First-principles data

a slab model of the tetragonal HfO2 (110) surface (P42/nmc, free-standing, 6 cation layers) (indices for (a, b, c) = (3.6, 3.6, 5.2) Å, substitutional NH on O sites, 2 per 26 Å² on each side) was studied in r2SCAN+rVV10 (remark: not checked against measurements; it may have no barrier to the lower form; sensitive to the arrangement of H; only metastable; the k-mesh can miss a band edge), where its E_vac − E_CBM(bulk) averaged over both faces equals 1.38 eV.
a free-standing Hf0.5Zr0.5O2 slab (parent phase: polar orthorhombic Pca21, orientation: (110), cation layers: 8) (P ∥ c, alternating Hf/Zr planes, 1 H2O(ads)/37 Å² on each face) was studied in one-shot HSE06 on r2SCAN+rVV10 orbitals and geometries (remark: not checked against measurements; sensitive to the arrangement of H; the k-mesh can miss a band edge), where its E_vac − E_CBM(bulk) averaged over both faces equals 1.35 eV.
Within one-shot HSE06 on r2SCAN+rVV10 orbitals and geometries, a slab model of the tetragonal ZrO2 (001) surface (P42/nmc, free-standing, 2 cation layers) (indices defined for lattice constants 3.6, 3.6, 5.2 Å, nothing adsorbed) (remark: not checked against measurements; the k-mesh can miss a band edge) is found to have an E_vac − E_CBM(bulk) averaged over both faces of 2.40 eV.